{"compound": "amorphous ternary oxide containing indium and gallium in a mole ratio of 1 to 5", "system": "O atom (neighbours Ga at 1.83 Å (which has 4 O), Ga at 1.85 Å (4 O), In at 2.18 Å (5 O); 3.12 Å from the defect) at an O vacancy (charge +1; the missing O was bonded to 1 In and 2 Ga; nearest metals Ga at 2.1 Å, In at 2.1 Å, Ga at 2.6 Å, Ga at 2.9 Å and Ga at 3.4 Å)", "method": "LAK on r2SCAN geometries", "remark": "a learned potential made the glass; it may ionize in a larger cell; this form is never the stable one in HSE06", "net s spin on the atom (in its PAW sphere) [electrons]": 0.007, "net p spin on the atom (in its PAW sphere) [electrons]": 0.016}
{"compound": "amorphous In-Ga oxide (In:Ga = 1:2)", "system": "In atom (neighbours O at 2.02, 2.08, 2.15, 2.16 and 2.24 Å; nearest metal Ga at 3.35 Å; 3.83 Å from the defect) at an O vacancy (charge +1; the missing O was bonded to 1 In and 2 Ga; nearest metals Ga at 1.5 Å, Ga at 2.1 Å, In at 2.2 Å, Ga at 3.4 Å and Ga at 3.4 Å)", "method": "HSE06 on r2SCAN geometries", "remark": "a learned potential made the glass; this form is never the stable one in HSE06", "net s spin on the atom (in its PAW sphere) [electrons]": 0.000, "net p spin on the atom (in its PAW sphere) [electrons]": 0.000, "net d spin on the atom (in its PAW sphere) [electrons]": 0.000}
{"compound": "a-In–Ga–Zn–O with cation ratio In:Ga:Zn = 2:3:1", "system": "In atom (neighbours O at 2.10, 2.11, 2.13, 2.15, 2.26 and 2.29 Å; nearest metal Zn at 2.81 Å; 4.74 Å from the defect) at an O vacancy (charge +1; the missing O was bonded to 1 In, 1 Ga and 2 Zn; nearest metals Zn at 1.9 Å, Zn at 1.9 Å, Ga at 2.0 Å, In at 2.4 Å and In at 3.3 Å)", "method": "LAK on r2SCAN geometries", "remark": "a learned potential made the glass; the structure isn't a minimum in HSE06; this form is never the stable one in HSE06", "net s spin on the atom (in its PAW sphere) [electrons]": 0.002, "net p spin on the atom (in its PAW sphere) [electrons]": 0.001, "net d spin on the atom (in its PAW sphere) [electrons]": 0.001}
{"compound": "amorphous InGaZnO4 with a low mass density of 5.53 g cm⁻³", "system": "In atom (neighbours O at 2.06, 2.07, 2.10, 2.16 and 2.21 Å; nearest metal Ga at 2.99 Å; 2.66 Å from the defect) at an O vacancy (charge +1; the missing O was bonded to 2 In, 1 Ga and 1 Zn; nearest metals Zn at 1.7 Å, Ga at 1.9 Å, In at 2.3 Å, In at 2.7 Å and Zn at 3.8 Å)", "method": "r²SCAN", "remark": "a learned potential made the glass; this form is never the stable one in HSE06", "net s spin on the atom (in its PAW sphere) [electrons]": -0.002, "net p spin on the atom (in its PAW sphere) [electrons]": -0.002, "net d spin on the atom (in its PAW sphere) [electrons]": 0.004}
{"compound": "amorphous In-Ga-Zn oxide (In:Ga:Zn = 2:1:2)", "system": "In atom (neighbours O at 2.09, 2.14 and 2.15 Å; nearest metal Ga at 2.95 Å; 1.79 Å from the defect) with the most spin in its sphere at an O vacancy holding one H (charge 0; as H on metal; the missing O was bonded to 2 In and 1 Ga; nearest metals Ga at 1.6 Å, In at 1.8 Å, In at 3.2 Å, Ga at 3.2 Å and Zn at 3.5 Å)", "method": "HSE06 on r2SCAN geometries", "remark": "a learned potential made the glass; this form is never the stable one in HSE06", "net s spin on the atom (in its PAW sphere) [electrons]": 0.197, "net p spin on the atom (in its PAW sphere) [electrons]": 0.095, "net d spin on the atom (in its PAW sphere) [electrons]": 0.003}
{"compound": "amorphous In-Ga-Zn oxide (In:Ga:Zn = 1:3:6)", "system": "Zn atom (neighbours O at 1.92, 1.96 and 1.96 Å; nearest metal Zn at 3.02 Å; 1.78 Å from the defect) at an O vacancy (charge +1; the missing O was bonded to 1 Ga and 3 Zn; nearest metals Zn at 1.8 Å, Ga at 1.8 Å, Zn at 2.4 Å, Zn at 2.7 Å and Zn at 3.3 Å)", "method": "HSE06 on r2SCAN geometries", "remark": "a learned potential made the glass; this form is never the stable one in HSE06", "net s spin on the atom (in its PAW sphere) [electrons]": 0.020, "net p spin on the atom (in its PAW sphere) [electrons]": 0.029, "net d spin on the atom (in its PAW sphere) [electrons]": 0.010}
{"compound": "amorphous ternary oxide containing indium and zinc in a mole ratio of 1 to 3", "system": "Zn atom (neighbours O at 1.91, 1.98, 1.99 and 2.05 Å; H at 2.24 Å; nearest metal Zn at 2.70 Å; 2.24 Å from the defect) at interstitial H (charge 0; as H on metal; nearest metals Zn at 1.7 Å, Zn at 2.0 Å, Zn at 2.2 Å, Zn at 2.7 Å and Zn at 2.8 Å)", "method": "LAK on r2SCAN geometries", "remark": "a learned potential made the glass; the structure isn't a minimum in HSE06; this form is never the stable one in HSE06", "net s spin on the atom (in its PAW sphere) [electrons]": -0.004, "net p spin on the atom (in its PAW sphere) [electrons]": -0.004, "net d spin on the atom (in its PAW sphere) [electrons]": 0.005}
{"compound": "amorphous Ga2O3", "system": "O atom (neighbours Ga at 1.89 Å (which has 4 O), Ga at 1.89 Å (4 O), Ga at 1.90 Å (3 O); 2.52 Å from the defect) at an O vacancy holding one H (charge 0; as H on metal; the missing O was bonded to 3 Ga; nearest metals Ga at 1.7 Å, Ga at 1.9 Å, Ga at 2.5 Å, Ga at 3.3 Å and Ga at 3.3 Å)", "method": "r²SCAN", "remark": "a learned potential made the glass; this form is never the stable one in HSE06", "net s spin on the atom (in its PAW sphere) [electrons]": 0.007, "net p spin on the atom (in its PAW sphere) [electrons]": 0.044}
{"compound": "a-In–Ga–Zn–O with cation ratio In:Ga:Zn = 5:1:3", "system": "In atom (neighbours O at 2.07, 2.10, 2.15, 2.16 and 2.17 Å; nearest metal Zn at 2.97 Å; 5.2 Å from the defect) at an O vacancy (charge +1; the missing O was bonded to 2 In and 2 Zn; nearest metals Zn at 2.0 Å, Zn at 2.0 Å, In at 2.5 Å, In at 2.7 Å and Zn at 2.8 Å)", "method": "LAK on r2SCAN geometries", "remark": "a learned potential made the glass; it may ionize in a larger cell; this form is never the stable one in HSE06", "net s spin on the atom (in its PAW sphere) [electrons]": 0.003, "net p spin on the atom (in its PAW sphere) [electrons]": 0.002, "net d spin on the atom (in its PAW sphere) [electrons]": 0.000}
{"compound": "a-In–Ga–Zn–O with cation ratio In:Ga:Zn = 3:1:2", "system": "In atom (neighbours O at 2.10, 2.16, 2.18, 2.19 and 2.20 Å; nearest metal Ga at 2.97 Å; 2.5 Å from the defect) at an O vacancy (charge +1; the missing O was bonded to 1 In, 1 Ga and 2 Zn; nearest metals Zn at 2.1 Å, Zn at 2.1 Å, In at 2.5 Å, Ga at 2.9 Å and Ga at 3.2 Å)", "method": "HSE06 on r2SCAN geometries", "remark": "a learned potential made the glass; it may ionize in a larger cell; this form is never the stable one in HSE06", "net s spin on the atom (in its PAW sphere) [electrons]": 0.009, "net p spin on the atom (in its PAW sphere) [electrons]": 0.004, "net d spin on the atom (in its PAW sphere) [electrons]": 0.002}
{"compound": "amorphous ternary oxide containing gallium and zinc in a mole ratio of 1 to 2", "system": "Zn atom (neighbours O at 1.96, 1.96, 2.06 and 2.07 Å; nearest metal Zn at 2.88 Å; 4.1 Å from the defect) at an O vacancy (charge +1; the missing O was bonded to 1 Ga and 3 Zn; nearest metals Ga at 1.9 Å, Zn at 2.2 Å, Zn at 2.3 Å, Zn at 2.5 Å and Zn at 3.5 Å)", "method": "LAK on r2SCAN geometries", "remark": "a learned potential made the glass; it may ionize in a larger cell; this form is never the stable one in HSE06", "net s spin on the atom (in its PAW sphere) [electrons]": 0.003, "net p spin on the atom (in its PAW sphere) [electrons]": 0.001, "net d spin on the atom (in its PAW sphere) [electrons]": 0.001}
{"compound": "amorphous ternary oxide containing indium and zinc in a mole ratio of 1 to 1", "system": "O atom (neighbours Zn at 1.97 Å (which has 3 O), Zn at 1.99 Å (4 O), Zn at 2.00 Å (4 O), In at 2.34 Å (5 O); 2.97 Å from the defect) at an O vacancy (charge +1; the missing O was bonded to 1 In and 2 Zn; nearest metals Zn at 1.7 Å, Zn at 1.9 Å, In at 2.1 Å, Zn at 3.4 Å and Zn at 3.5 Å)", "method": "HSE06 on r2SCAN geometries", "remark": "a learned potential made the glass; this form is never the stable one in HSE06", "net s spin on the atom (in its PAW sphere) [electrons]": 0.002, "net p spin on the atom (in its PAW sphere) [electrons]": 0.039}
{"compound": "a-In–Ga–Zn–O with cation ratio In:Ga:Zn = 1:1:4", "system": "In atom (neighbours O at 2.00, 2.09, 2.10 and 2.11 Å; nearest metal Zn at 3.15 Å; 2.5 Å from the defect) at an O vacancy (charge +1; the missing O was bonded to 1 In, 1 Ga and 2 Zn; nearest metals Ga at 1.8 Å, Zn at 2.2 Å, In at 2.5 Å, Zn at 2.6 Å and Zn at 3.2 Å)", "method": "r²SCAN", "remark": "a learned potential made the glass; this form is never the stable one in HSE06", "net s spin on the atom (in its PAW sphere) [electrons]": 0.002, "net p spin on the atom (in its PAW sphere) [electrons]": 0.000, "net d spin on the atom (in its PAW sphere) [electrons]": 0.002}
{"compound": "a-In–Ga–Zn–O with cation ratio In:Ga:Zn = 2:1:3", "system": "Zn atom (neighbours O at 1.89, 1.89 and 1.94 Å; nearest metal Zn at 2.94 Å; 2.18 Å from the defect) at an O vacancy (charge +1; the missing O was bonded to 1 In, 1 Ga and 1 Zn; nearest metals Ga at 2.0 Å, Zn at 2.2 Å, In at 2.3 Å, In at 2.9 Å and Zn at 3.2 Å)", "method": "LAK on r2SCAN geometries", "remark": "a learned potential made the glass; this form is never the stable one in HSE06", "net s spin on the atom (in its PAW sphere) [electrons]": 0.002, "net p spin on the atom (in its PAW sphere) [electrons]": 0.010, "net d spin on the atom (in its PAW sphere) [electrons]": 0.011}
{"compound": "a-In–Ga–Zn–O with cation ratio In:Ga:Zn = 1:1:2", "system": "Zn atom (neighbours O at 1.95, 1.98, 2.04 and 2.10 Å; nearest metal Zn at 2.85 Å; 3.1 Å from the defect) at an O vacancy holding one H (charge 0; as H on metal; the missing O was bonded to 1 In and 2 Zn; nearest metals In at 1.6 Å, Zn at 2.2 Å, Zn at 2.4 Å, Zn at 3.1 Å and Ga at 3.4 Å)", "method": "LAK on r2SCAN geometries", "remark": "a learned potential made the glass; it may ionize in a larger cell; this form is never the stable one in HSE06", "net s spin on the atom (in its PAW sphere) [electrons]": 0.001, "net p spin on the atom (in its PAW sphere) [electrons]": 0.000, "net d spin on the atom (in its PAW sphere) [electrons]": 0.000}
{"compound": "amorphous ternary oxide containing indium and zinc in a mole ratio of 5 to 1", "system": "O atom (neighbours Zn at 1.99 Å (which has 4 O), In at 2.15 Å (6 O), In at 2.20 Å (5 O), In at 2.31 Å (6 O); 2.74 Å from the defect) at an O vacancy holding two H (charge +1; as two H on metals; the missing O was bonded to 4 In and 1 Zn; nearest metals Zn at 1.9 Å, In at 2.4 Å, In at 2.6 Å, In at 2.8 Å and In at 2.8 Å)", "method": "HSE06 on r2SCAN geometries", "remark": "a learned potential made the glass; the structure isn't a minimum in HSE06; this form is never the stable one in HSE06", "net s spin on the atom (in its PAW sphere) [electrons]": 0.002, "net p spin on the atom (in its PAW sphere) [electrons]": 0.047}
{"compound": "amorphous In-Ga-Zn oxide (In:Ga:Zn = 4:1:1)", "system": "O atom (neighbours Ga at 1.80 Å (which has 3 O), Zn at 1.95 Å (4 O), In at 2.19 Å (6 O); 1.92 Å from the defect) at an O vacancy holding one H (charge 0; as H on metal; the missing O was bonded to 2 In, 1 Ga and 1 Zn; nearest metals Zn at 2.0 Å, In at 2.3 Å, In at 2.3 Å, Ga at 2.3 Å and Ga at 3.3 Å)", "method": "HSE06 on r2SCAN geometries", "remark": "a learned potential made the glass; it may ionize in a larger cell; this form is never the stable one in HSE06", "net s spin on the atom (in its PAW sphere) [electrons]": 0.006, "net p spin on the atom (in its PAW sphere) [electrons]": 0.056}
{"compound": "amorphous ternary oxide containing indium and zinc in a mole ratio of 1 to 2", "system": "O atom (neighbours Zn at 2.00 Å (which has 4 O), Zn at 2.07 Å (4 O), In at 2.13 Å (3 O), In at 2.22 Å (5 O); 5.96 Å from the defect) at an O vacancy holding one H (charge 0; as H on metal; the missing O was bonded to 4 Zn; nearest metals Zn at 1.7 Å, Zn at 1.8 Å, Zn at 2.3 Å, Zn at 3.2 Å and Zn at 3.4 Å)", "method": "LAK on r2SCAN geometries", "remark": "a learned potential made the glass; this form is never the stable one in HSE06", "net s spin on the atom (in its PAW sphere) [electrons]": 0.006, "net p spin on the atom (in its PAW sphere) [electrons]": 0.064}
{"compound": "amorphous ternary oxide containing gallium and zinc in a mole ratio of 1 to 1", "system": "O atom (neighbours Ga at 1.87 Å (which has 3 O), Ga at 1.90 Å (5 O), Zn at 1.99 Å (5 O), Zn at 2.44 Å (4 O); 2.66 Å from the defect) at an O vacancy (charge +1; the missing O was bonded to 1 Ga and 2 Zn; nearest metals Ga at 1.5 Å, Zn at 2.1 Å, Zn at 2.2 Å, Ga at 2.9 Å and Ga at 3.2 Å)", "method": "LAK on r2SCAN geometries", "remark": "a learned potential made the glass; this form is never the stable one in HSE06", "net s spin on the atom (in its PAW sphere) [electrons]": 0.009, "net p spin on the atom (in its PAW sphere) [electrons]": 0.089}
{"compound": "a-In–Ga–Zn–O with cation ratio In:Ga:Zn = 1:4:1", "system": "In atom (neighbours O at 2.04, 2.08, 2.09, 2.13 and 2.16 Å; nearest metal Ga at 2.89 Å; 4.88 Å from the defect) at an O vacancy (charge +1; the missing O was bonded to 1 In, 1 Ga and 1 Zn; nearest metals Ga at 1.7 Å, In at 2.0 Å, Zn at 2.5 Å, Ga at 3.2 Å and Ga at 3.5 Å)", "method": "r²SCAN", "remark": "a learned potential made the glass; this form is never the stable one in HSE06", "net s spin on the atom (in its PAW sphere) [electrons]": 0.002, "net p spin on the atom (in its PAW sphere) [electrons]": 0.001, "net d spin on the atom (in its PAW sphere) [electrons]": 0.001}
{"compound": "a-In–Ga–Zn–O with cation ratio In:Ga:Zn = 3:1:1", "system": "In atom (neighbours O at 2.06, 2.13, 2.14, 2.16 and 2.31 Å; nearest metal Zn at 3.05 Å; 4.32 Å from the defect) at an O vacancy (charge +1; the missing O was bonded to 2 In and 2 Zn; nearest metals Zn at 1.7 Å, In at 2.1 Å, Zn at 2.3 Å, In at 2.4 Å and In at 3.8 Å)", "method": "r²SCAN", "remark": "a learned potential made the glass; it may ionize in a larger cell; this form is never the stable one in HSE06", "net s spin on the atom (in its PAW sphere) [electrons]": 0.004, "net p spin on the atom (in its PAW sphere) [electrons]": 0.002, "net d spin on the atom (in its PAW sphere) [electrons]": 0.001}
{"compound": "a-In–Ga–Zn–O with cation ratio In:Ga:Zn = 1:3:2", "system": "O atom (neighbours Zn at 1.93 Å (which has 4 O), In at 2.10 Å (5 O), In at 2.20 Å (6 O); 2.71 Å from the defect) at an O vacancy (charge +1; the missing O was bonded to 1 In, 1 Ga and 1 Zn; nearest metals In at 2.3 Å, Zn at 2.3 Å, Ga at 2.6 Å, Zn at 3.2 Å and Ga at 3.6 Å)", "method": "r²SCAN", "remark": "a learned potential made the glass; it may ionize in a larger cell; this form is never the stable one in HSE06", "net s spin on the atom (in its PAW sphere) [electrons]": 0.007, "net p spin on the atom (in its PAW sphere) [electrons]": 0.054}
{"compound": "amorphous ternary oxide containing gallium and zinc in a mole ratio of 2 to 1", "system": "Ga atom (neighbours O at 1.86, 1.89, 1.91, 1.91 and 2.29 Å; nearest metal Ga at 2.83 Å; 4.52 Å from the defect) at an O vacancy (charge +1; the missing O was bonded to 2 Ga and 1 Zn; nearest metals Zn at 1.9 Å, Ga at 1.9 Å, Ga at 2.5 Å, Ga at 3.1 Å and Ga at 3.2 Å)", "method": "r²SCAN", "remark": "a learned potential made the glass; this form is never the stable one in HSE06", "net s spin on the atom (in its PAW sphere) [electrons]": 0.003, "net p spin on the atom (in its PAW sphere) [electrons]": 0.002, "net d spin on the atom (in its PAW sphere) [electrons]": 0.001}
{"compound": "amorphous ternary oxide containing gallium and zinc in a mole ratio of 1 to 5", "system": "Zn atom (neighbours O at 1.94, 1.95 and 2.01 Å; nearest metal Zn at 2.97 Å; 1.95 Å from the defect) at an O vacancy (charge +1; the missing O was bonded to 1 Ga and 2 Zn; nearest metals Ga at 1.8 Å, Zn at 2.0 Å, Zn at 2.7 Å, Zn at 2.8 Å and Zn at 2.8 Å)", "method": "HSE06 on r2SCAN geometries", "remark": "a learned potential made the glass; this form is never the stable one in HSE06", "net s spin on the atom (in its PAW sphere) [electrons]": 0.016, "net p spin on the atom (in its PAW sphere) [electrons]": 0.026, "net d spin on the atom (in its PAW sphere) [electrons]": 0.011}